Computed values

Crystal & Case & Method & Remark & Initial-state In 1s binding energy relative to the average for indium in the defect-free film [eV] & In 1s binding energy shift in the initial-state approximation, relative to the same atom without the defect [eV] \\
\hline
amorphous InGaZnO4 (cooled at 3 K/ps) & In atom (bonded to 6 O; 3.84 Å from the defect) at an O vacancy holding two H (charge 0; as two H on metals; the missing O was bonded to 2 In and 1 Ga; nearest metals Ga at 1.9 Å, In at 2.0 Å, In at 2.5 Å, Zn at 3.1 Å and Ga at 3.4 Å) & DFT-r2SCAN & not checked against measurements; a learned potential made the glass; with the core hole its sign may differ & 0.30 & 0.05 \\